Simulation summary

Within MACE-MPA-0 (machine-learned potential), RbYSnBr6 (space group P312) is found to have a shear modulus (VRH average) of 4.63 GPa, an E_Hill of 12.11 GPa, a C11 of 20.58 GPa, a C12 of 10.70 GPa, a C13 of 7.66 GPa and a C33 of 10.09 GPa.

Within PET-MAD-S 1.6 (machine-learned potential), SrMgZn3 (space group I-4m2) is found to have a shear modulus (VRH average) of 14.56 GPa, an E_Hill of 39.16 GPa, a C11 of 47.32 GPa, a C12 of 38.46 GPa, a C13 of 38.16 GPa and a C33 of 55.34 GPa.

Al2GeTe (space group I-42d) was studied in PET-OMAD-S (machine-learned potential), where its shear modulus (VRH average) equals 26.15 GPa, its E_Hill equals 67.18 GPa, its C11 equals 75.40 GPa, its C12 equals 41.17 GPa, its C13 equals 39.59 GPa and its C33 equals 76.07 GPa.

InSiS3 (space group C2/m) was studied in MACE-MPA-0+D3(BJ) (machine-learned potential), where its shear modulus (VRH average) equals 17.92 GPa, its E_Hill equals 46.53 GPa, its maximum phonon frequency at Γ (simulation cell) equals 483.4 cm⁻¹ and its ν_VRH equals 0.298.

Within PET-OMAD-S (machine-learned potential), In4PAs2Sb (space group I-4) is found to have a shear modulus (VRH average) of 24.66 GPa, an E_Hill of 64.00 GPa, a C11 of 73.87 GPa, a C12 of 42.58 GPa, a C13 of 41.87 GPa and a C33 of 73.85 GPa.

Al5P3NSb (space group R3m) was studied in PET-OMat-S (machine-learned potential), where its shear modulus (VRH average) equals 29.46 GPa, its E_Hill equals 78.27 GPa, its C11 equals 104.7 GPa, its C12 equals 65.21 GPa, its C13 equals 45.05 GPa and its C33 equals 170.2 GPa.

BeCu2GeSe4 (space group I-42m) was studied in PET-OMAD-S (machine-learned potential), where its shear modulus (VRH average) equals 33.59 GPa, its E_Hill equals 86.96 GPa, its C11 equals 96.82 GPa, its C12 equals 54.94 GPa, its C13 equals 56.73 GPa and its C33 equals 104.0 GPa.

Within optB86b-vdW, VMnAl2 (space group F-43m) is found to have a shear modulus (VRH average) of 57.78 GPa, an E_Hill of 155.8 GPa, a C11 of 215.3 GPa, a C12 of 149.8 GPa and a C44 of 84.43 GPa.

Within HSE, Ti4ZnPd (space group Cmmm) is found to have a shear modulus (VRH average) of 64.53 GPa, an E_Hill of 167.3 GPa, a ν_VRH of 0.296, a longitudinal sound velocity vl (polycrystalline) of 5.972 km s⁻¹, a transverse elastic wave velocity in the polycrystal of 3.212 km s⁻¹ and an elastic-constant Debye temperature TD of 423.1 K.

Within PET-OMat-S (machine-learned potential), InScAl2Sb4 (space group I-4) is found to have a shear modulus (VRH average) of 14.39 GPa, an E_Hill of 38.83 GPa, a C11 of 56.59 GPa, a C12 of 37.86 GPa, a C13 of 35.55 GPa and a C33 of 56.10 GPa.

Rb4SnGe3Sb2Bi2 (space group Cm) was studied in r²SCAN, where its shear modulus (VRH average) equals 15.12 GPa, its E_Hill equals 37.76 GPa, its maximum phonon frequency at Γ (simulation cell) equals 205.2 cm⁻¹, its mixing energy relative to Rb2Sn2SbBi and Rb2Ge2SbBi in the P3m1 structure equals 10.68 meV atom⁻¹, its ν_VRH equals 0.249 and its longitudinal sound velocity vl (polycrystalline) equals 2.984 km s⁻¹.

Within SevenNet-0 (machine-learned potential), Cs2Ca2SbBi (space group P4mm) (remark: doubtful: it relaxed to a cell whose proportions differ from the given one's by over 8%) is found to have a shear modulus (VRH average) of 8.95 GPa, an E_Hill of 23.30 GPa, a C11 of 29.35 GPa, a C12 of 17.37 GPa, a C13 of 13.81 GPa and a C33 of 27.88 GPa.

Within PET-MAD-S 1.6 (machine-learned potential), Al5P2AsBi2 (space group I-4m2) is found to have a shear modulus (VRH average) of 34.71 GPa, an E_Hill of 87.55 GPa, a C11 of 109.8 GPa, a C12 of 27.78 GPa, a C13 of 45.21 GPa and a C33 of 93.72 GPa.

Within MACE-MPA-0 (machine-learned potential), BaAu2SnTe4 (space group I222) is found to have a shear modulus (VRH average) of 6.92 GPa, an E_Hill of 18.59 GPa, a ν_VRH of 0.343, a longitudinal sound velocity vl (polycrystalline) of 2.098 km s⁻¹, a transverse elastic wave velocity in the polycrystal of 1.027 km s⁻¹ and an elastic-constant Debye temperature TD of 103.3 K.

Within PET-OMAD-S (machine-learned potential), La3Au3Bi2SbH3 (space group R3) is found to have a shear modulus (VRH average) of 26.19 GPa, an E_Hill of 69.24 GPa, a C11 of 125.9 GPa, a C12 of 56.34 GPa, a C13 of 47.14 GPa and a C33 of 66.76 GPa.

SrCaAuBi (space group F-43m) was studied in DFT-LDA, where its shear modulus (VRH average) equals 22.33 GPa, its E_Hill equals 58.16 GPa, its C11 equals 93.89 GPa, its C12 equals 26.51 GPa and its C44 equals 16.86 GPa.